DFT results

In4AgPd3Ba2 in C222, Pb atom occupying an In lattice site (site 2 of 3), substituted fraction x = 1/12 | r2SCAN meta-GGA | average DOS within approximately ±0.4 eV of the Fermi level: 0.537 states/eV per atom
Fe2Ir3 in R-3m, (10-11) surface, 9.2 Å film | DFT (PBEsol) | theoretical band-gap energy: 0.0 eV
CuScBaSe3 in Cmcm, Br atom occupying a Se lattice site (4-fold site), substituted fraction x = 1/18 | DFT (PBEsol) | substitution energy: 0.6 eV
PtScMg (001) surface in Pnma, 12.4 Å thick film | DFT-LDA | vacuum work function: 3.6 eV